Cr2TiTa2C5 (R3m) / WC / mean density of states in a window of roughly ±0.2 eV centred on EF 0.617 states/eV per atom / electron spin polarization in an energy window around EF 41.47 % / maximum local spin moment 1.454 μB
Rh₅Pt₄ (No. 139), -0.75% uniaxial strain along [110] / DFT (PBEsol) / mean density of states in a window of roughly ±0.2 eV centred on EF 1.699 states/eV per atom / ΔE vs. the undeformed cell 0.712 meV atom⁻¹ / applied uniaxial stress (σ > 0 for tension) -2.066 GPa
Nb₃Ru (No. 63), +3% biaxial strain in the (001) plane, other dimensions held / OFR2 / mean density of states in a window of roughly ±0.2 eV centred on EF 0.625 states/eV per atom
MgY2GaO (P4/mmm) / DFT (PBEsol) / mean density of states in a window of roughly ±0.2 eV centred on EF 0.632 states/eV per atom / Hill shear modulus 52.42 GPa / VRH-averaged elastic modulus E 130.7 GPa / second-order elastic constant C11 188.0 GPa / second-order elastic constant C12 26.38 GPa / second-order elastic constant C13 58.98 GPa
Ti₆In₂N (No. 164), at 3 GPa / DFT (PBEsol) / mean density of states in a window of roughly ±0.2 eV centred on EF 1.184 states/eV per atom
Rh₃Zn (No. 44), +1.5% biaxial strain in the (100) plane / v2-sregTM / mean density of states in a window of roughly ±0.2 eV centred on EF 0.760 states/eV per atom / average Fermi velocity 3.920 10⁵ m/s
Ba₃Ag₃AuIn₂ (No. 8), +1% biaxial strain in the (100) plane, other dimensions held / DFT (LDA) / mean density of states in a window of roughly ±0.2 eV centred on EF 0.641 states/eV per atom
U2NiZnSn2 (P-6m2) / DFT (PBEsol) / mean density of states in a window of roughly ±0.2 eV centred on EF 1.446 states/eV per atom / electron spin polarization in an energy window around EF 34.67 % / maximum local spin moment 1.841 μB